monoclinic Cu$_2$CdGeTe$_2$Se$_2$ in C2 by r²SCAN+rVV10 -> ρ 5.92 g/cm^3, decomposition energy (negative if stable) 21 meV per atom, cohesive energy 3.29 eV per atom
orthorhombic HfTi$_3$N in Pmn2$_1$, neutral nitrogen-site vacancy (V$_{\mathrm{N}}$) by r²SCAN -> M$_{tot}$(with vacancy) − M$_{tot}$(pristine) 0.00 μB
triclinic Ce$_2$Ag$_5$CdTe$_6$ in P1 by r²SCAN+rVV10 -> ΔE$_f$ -0.63 eV per atom
cubic tungsten dinitride in Fd$\bar{3}$m by r²SCAN -> compression modulus 131 GPa
LaZrSbO6 in P312, no spin by r²SCAN -> volume per atom 14.5 Å^3/atom
tetragonal Al$_2$AsSe in P4/mmm by r²SCAN -> magnetization M 0.00 μ_B/atom
Sc4In2O in I4/mmm by r²SCAN -> ΔE$_f$ -1.26 eV per atom
MgBe2Te3 in Cc by vdW-DF3-opt2 -> ρ 4.57 g/cm^3, decomposition energy (negative if stable) 43 meV per atom
triclinic KSnO$_2$ (010) surface in P$\bar{1}$ by r²SCAN -> ionization potential (IP) 3.63 eV
L12 Pt$_3$Zn (221) surface by r²SCAN -> WF 5.05 eV
orthorhombic La$_2$ZrSe$_5$ in Pnma by DD-r²SCANH with spin-orbit coupling -> calculated VBM–CBM gap 1.53 eV
MoPt3Si4 in Pnma, dilute Sb solute by r²SCAN -> solution enthalpy ΔH$_{sol}$ of antimony 1.08 eV, E$_{sol}$(Sb) at the solubility limit 1.42 eV, misfit volume of Sb 9.9 Å^3, ΔH$_{sol}$(saturation) − ΔH$_{sol}$(elemental reference) 0.34 eV
triclinic Sr$_2$FeN$_2$ (110) surface in P$\bar{1}$ by r²SCAN -> γ$_{surf}$ 0.94 J m-2
trigonal Ca$_8$Ti$_8$Te$_7$SeO$_{48}$ in P312 by r²SCANh -> volume per atom 12.6 Å^3/atom
orthorhombic LaNiSi$_2$ in Cmcm by r²SCAN -> magnetization M 0.00 μ_B/atom
tetragonal Cs$_4$SBr$_2$ in I4$_1$/amd by r²SCAN+rVV10 -> ρ 3.75 g/cm^3, cohesive energy 2.96 eV per atom
orthorhombic K$_2$Zn$_3$S$_4$ in Ibam by r²SCAN -> volume per atom 22.8 Å^3/atom
monoclinic Na$_2$SnTeO$_6$ (001) surface in P2$_1$/c by r²SCAN -> ionization potential (IP) 5.67 eV
monoclinic Mg$_7$Pd$_2$Ga$_2$ (11$\bar{1}$) surface in C2/m by r²SCAN -> γ$_{surf}$ 0.90 J m-2
monoclinic CoNi$_3$Ge$_4$ (001) surface in Pm by r²SCAN -> γ$_{surf}$ 1.57 J m-2
tetragonal CuZn$_2$InSe$_4$ in I$\bar{4}$2m by r²SCAN+rVV10 -> modulus of rigidity 26 GPa, elastic modulus (E) 69 GPa
tetragonal Sr$_2$Ti$_2$O$_5$ in P4/mmm, neutral oxygen-site vacancy (V$_{\mathrm{O}}$), oxygen-rich environment by r²SCAN -> defect formation energy 5.48 eV
TiAg3 in P4/nmm by r²SCAN -> volume per atom 17.2 Å^3/atom
UHf4N5 in R-3m, (01-12) surface by r²SCAN -> γ$_{surf}$ 2.44 J m-2
Ca3Ir in Pnma, (010) surface by RPBE -> RPBE E$_{ad}$(OH) -1.97 eV, RPBE E$_{ad}$(OOH) 1.90 eV, E$_{ads}$(OH) − E$_{ads}$(OOH) (RPBE) -3.874 eV
Sr4Ta2O9 in P-3c1 by HSE -> calculated VBM–CBM gap 5.78 eV; vs measured: Sr4Ta2O9 (cubic): band gap 4.81 eV (powder)
monoclinic La$_2$ZrO$_5$ in C2/c by r²SCAN -> volume per atom 15.3 Å^3/atom
triclinic Hf$_{15}$TaO$_{32}$ in P1 by r²SCAN -> modulus of rigidity 102 GPa, elastic modulus (E) 265 GPa
orthorhombic Mg$_4$Te$_3$S in Pmm2 by DD-RSH-CAM with spin-orbit coupling -> offset of the lowest direct gap above the band gap calculated with DD-RSH-CAM 0.00 eV
monoclinic Li$_3$Ba$_2$TaN$_4$ in C2/c by r²SCANh -> magnetization M 0.00 μ_B/atom
orthorhombic Hg$_8$Cd$_{23}$OsTe$_{32}$ in P222 by r²SCAN+rVV10 -> ρ 6.39 g/cm^3, decomposition energy (negative if stable) 56 meV per atom, cohesive energy 2.32 eV per atom, DOS at E$_F$ 0.00 per eV per atom
monoclinic Mn$_2$RhTe$_6$ in C2/m by r²SCAN+rVV10 -> calculated VBM–CBM gap 0.00 eV